Calculated properties

| Crystal | Symmetry | Case | Method | Result | experiment |
|---|---|---|---|---|---|
| Al2SbAs | I-42d | C on Sb's site | r2SCAN+rVV10 with HSE06 band edges | transition level above valence band (0/-1) 0.04 eV; transition level below conduction band (0/-1) 1.79 eV | - |
| wurtz-stannite CdLi2SiS4 | - | P_{Si}, under the most favorable growth conditions for the defect | r2SCAN with HSE06 band edges | formation energy with Fermi level in mid gap 0.67 eV | - |
| SnGe2O6 | C2/c | (100) surface, O-terminated, with O and Ge beneath, from the bulk band edges | hybrid DFT (HSE06) | ionization energy 8.9 eV | - |
| calcium nickel boride (Ca5Ni15B4) | P6_3/mmc | (10-10) surface, Ca5Ni5B2-terminated, with 8 Ni beneath | DFT (r2SCAN) | outer atoms move out from slab middle (B) -0.31 Å | - |
| Y10Ge3Sb3 | P-62m | (10-10) surface, GeSb-terminated, with 2 Y beneath | DFT (r2SCAN) | tensile surface stress averaged over directions 1.4 N/m | - |
| Y-Mg-Au-In compound Y3Mg2Au3In | Amm2 | (131) surface, terminated by 2 Au, with 2 Y beneath | DFT (r2SCAN) | work function 3.5 eV | - |
| wurtzite CdSe | - | Cr_{Cd} | r2SCAN+rVV10 with HSE06 band edges | transition level above valence band (+2/+1) 0.11 eV; transition level below conduction band (+2/+1) 1.48 eV; transition level above valence band (+1/0) 0.73 eV; transition level below conduction band (+1/0) 0.85 eV | CdSe (P63mc): defect level above the valence band = 0.64 eV (for Cr, donor (0/+), substitutional on cation site); CdSe (phase not stated): defect level below the conduction band = 1.25 eV (for Cr, 80 K, deep donor, Cr2+(d4) ionisation), defect level below the conduction band = 1.25 eV (for Cr, 80 K, deep donor, ionization of Cr2+) |
| B1 YSe | - | (111) surface, terminated by half a layer of Se, with Y beneath | DFT (r2SCAN) | work function 4.3 eV | - |
| Cu2GeTe2.267Se0.733 | Imm2 | random alloy | r2SCAN+rVV10 | mean nearest neighbour distances (Cu–Te) 2.54 Å; mean nearest neighbour distances (Cu–Se) 2.40 Å; mean nearest neighbour distances (Ge–Te) 2.64 Å; mean nearest neighbour distances (Ge–Se) 2.47 Å | - |
| Ir6Sn5B2 | P-62m | neutral Ir vacancy, Ir-rich | DFT (r2SCAN) | unrelaxed formation energy 1.66 eV; change of net moment 0.0 μB | - |
| TeO2 | P-1 | (100) surface, TeO-terminated, with O beneath, from the bulk band edges | r2SCAN+rVV10 | electron affinity 2.9 eV | - |
| m-NbLaO4 | - | F_{O}, 8f site at (0.15, 0.29, 0.66) | r2SCAN with HSE06 band edges | unpaired electrons (charge +1) 0.00; unpaired electrons (charge 0) 1; unpaired electrons (charge -1) 0.00 | - |